Calculated properties

Crystal, Case, Method, Remark, "ΔSBH_n (top interface, relative to unmodified) [eV]"
a shorted capacitor of polar (Pca21) Hf0.5Zr0.5O2 (001) between Mo(110) electrodes, "8 cation planes thick, ordered alloy, bcc Mo strained to fit the film, abrupt single-domain model, polarization counted from cubic fluorite, with Ti in place of the metal of the electrode's first plane at its top interface, polarized toward the top interface", RPBE on r2SCAN+rVV10 geometries, "not checked against measurements; a band edge is near the Fermi level in r2SCAN+rVV10, so carriers may spill into the film; electrons in the film probably pin an interface's barrier", -1.05
wurtzite Al0.67Sc0.33N(0001) capacitor with short-circuited Mo(110) electrodes, "8 cation planes thick, ordered alloy with zigzag chains of the rarer cation, bcc Mo strained to fit the film, abrupt single-domain model, with Ru in place of the metal of the electrode's first plane at its top interface, polarized toward the top interface", PBEsol on r2SCAN+rVV10 geometries, not checked against measurements; an electrode reconstructed, -0.09
a shorted capacitor of wurtzite Al0.67Sc0.33N (0001) between Ti-ended TiN(111) electrodes, "8 cation planes thick, ordered alloy with zigzag chains of the rarer cation, rock-salt TiN strained to fit the film, abrupt single-domain model, with W in place of the metal of the electrode's first plane at its top interface, polarized away from the top interface", LDA on r2SCAN+rVV10 geometries, not checked against measurements; the electrode is strained by up to 5.6%; an electrode reconstructed, -0.02
a shorted capacitor of polar (Pca21) Hf0.5Zr0.5O2 (001) between Ti-ended TiN(111) electrodes, "8 cation planes thick, ordered alloy, rock-salt TiN strained to fit the film, abrupt single-domain model, polarization counted from cubic fluorite, with Al in place of the metal of the electrode's first plane at its top interface, polarized away from the top interface", LDA on r2SCAN+rVV10 geometries, not checked against measurements; the film became distorted at an interface; the reference film became distorted at an interface, -0.14